compound	case	functional	remark	harmonic normal-mode frequency [cm-1]
hydroxylated α-cristobalite SiO2(101) (single silanols, 4.9 OH/nm²)	band of the bend of OH bonded to Hf and Si (the lower in wavenumber of 2 such; one mode per cell) at the reacting site before the step Hf-O-H* + ZnEt2 → Hf-O-ZnEt* + C2H6 (earlier: HfCl4 binds at O-H and loses Cl as HCl, then H2O replaces the grafted group's Cl with OH, releasing HCl (three times)), cell area 1.6 nm²	rev-vdW-DF2	such values missed their lab check in r2SCAN+rVV10; less sure, as it couples to atoms that were held	498